{"formula": "LaIn₂", "sg": "#74", "xc": "r²SCAN", "plasma frequency [eV]": 2.84, "Fermi-surface rms average of vF [×10⁵ m/s]": 4.55, "ρλ [×10⁻¹⁶ Ω m²]": 29.6, "minimum plasma frequency [eV]": 2.65, "ωp,max [eV]": 3.10, "resistivity scaling figure of merit ρλ for the best axis [×10⁻¹⁶ Ω m²]": 28.4}
{"formula": "BaCuSn₂Se₄", "sg": "#63", "xc": "r2SCAN+rVV10", "average interband ε₂ between 800 and 2500 nm": 6.3}
{"formula": "Hf₄Fe₃Cu", "sg": "#123", "xc": "r²SCAN", "average Bader volume per Hf atom [Å³]": 14.3, "average Bader volume per Fe atom [Å³]": 17.3, "average Bader volume per Cu atom [Å³]": 17.8}
{"formula": "Ca₆MgAu₂", "sg": "#71", "xc": "r²SCAN", "average volume per atom [A^3/atom]": 31.8}
{"formula": "Ag₈In₄Ga", "sg": "#25", "xc": "r²SCAN", "color coordinate L*": 92, "a* coordinate in CIELAB color space": 0.00, "b* (CIELAB color)": 3, "C* (CIELAB color)": 3}
{"formula": "HfNb₆Cl₁₈", "sg": "#148", "xc": "r2SCAN+rVV10", "computed SOC-corrected minimum direct gap [eV]": 1.18}
{"formula": "Ca₂ZnAl₃", "sg": "#8", "xc": "r²SCAN", "modulus of elasticity in shear [GPa]": 38.7, "Young's modulus of elasticity [GPa]": 93.7, "lateral contraction ratio ν": 0.21, "density [g/cm3]": 2.85, "K [GPa]": 53.9, "A^U": 0.28}
{"formula": "β-KSiH₃", "xc": "r²SCAN", "hole mass parallel to the c-axis [m_e]": 1.1, "hole effective mass along [010] [m_e]": 2.1, "hole effective mass along the a axis [m_e]": 9.2}
{"formula": "Ba₂OS", "sg": "#166", "xc": "r2SCAN + spin-orbit coupling", "VB spin splitting [meV]": 0.00, "valence-band spin-splitting coefficient α [eV Å]": 0.00, "conduction band spin-splitting energy [meV]": 0.00, "conduction band spin splitting parameter αc [eV Å]": 0.00}
{"formula": "RuBi₄", "sg": "#125", "xc": "r2SCAN+rVV10", "average Bader volume per Ru atom [Å³]": 20.1, "average Bader volume per Bi atom [Å³]": 28.1}
{"formula": "PbPtCrO₆", "sg": "#163", "xc": "r2SCAN shifted to the HSE06 gap", "computed energy difference ΔE (absorption onset minus band gap) [eV]": 0.04, "energy at which direct absorption first reaches 10 per micrometre [eV]": 1.62, "linear absorption coefficient (direct transitions, 589 nm) [per μm]": 30, "theoretical maximum power conversion efficiency of a 0.5 μm thick solar cell from direct absorption [%]": 31.7}
{"formula": "ZrMnSb₂", "sg": "#164", "xc": "r²SCAN", "Bader partial charge averaged over Zr sites [e]": 1.47, "Bader partial charge averaged over Mn sites [e]": 0.70, "Bader partial charge averaged over Sb sites [e]": -1.08}